DFT results

Crystal; Case; Theory; Remark; Defect segregation energy, E_seg, from the MoSi2 bulk to the boundary (negative for attraction) [eV]
diffusion of the pair of substitutional Co and a vacancy on Si sites along the (114)[1-10] symmetric tilt grain boundary in C11b MoSi2; -; RPBE; "not checked against measurements; may be too low, as the bulk's cell is small"; -4.97
diffusion of the interstitial N along the coincidence interface of tetragonal MoSi2(110) with Ti-terminated TiN(111); near-coincidence 4:9 cell, rotated through 0.1°, TiN layer under 0.9% and 0.6% in-plane strain; r2SCAN; "this method missed its lab check; an idealized interface"; -3.81
diffusion of the Si vacancy along the coincidence interface of tetragonal MoSi2(110) with β-Si3N4(0001); near-coincidence 3:1 cell, rotated through 29.9°, Si3N4 layer under 3.1% and 2.8% in-plane strain; RPBE; "the same calculation in r2SCAN missed its lab check; an idealized interface"; -0.11
diffusion of the Si self-interstitial along the coincidence interface of tetragonal MoSi2(110) with Ru(0001); domain matching at 7:19 surface unit cells, 4.2° twist, Ru carrying strains of 1.6% and 1.3%; RPBE; "the same calculation in r2SCAN missed its lab check; an idealized interface; metastable, as the host can rebuild around the defect; the defect probably lies lower away from the interface"; -2.74